We ran r²SCAN+U on ZrV2O6 (#8) and found that its spontaneous polarisation is 18.6 μC/cm² and its switching barrier upper bound is 0.8 meV/atom. When Hg2CdS3 (#36) is calculated with r²SCAN+rVV10, the spontaneous polarisation is 52.5 μC/cm², the switching barrier upper bound is 83.5 meV/atom, the polar well depth upper bound is 83.5 meV/atom, the ideal switching field upper bound is 17.2 MV/cm and the non-polar reference's energy above the crystal is 83.5 meV/atom. When SrCu2GeS4 (#154) is calculated with r2SCAN, the spontaneous polarisation is 0.0 μC/cm². When WSb2O6 (#4) is calculated with r2SCAN, the spontaneous polarisation is 25.4 μC/cm², the switching barrier upper bound is 10.9 meV/atom, the polar well depth upper bound is 10.9 meV/atom, the ideal switching field upper bound is 7.6 MV/cm and the non-polar reference's energy above the crystal is 10.9 meV/atom.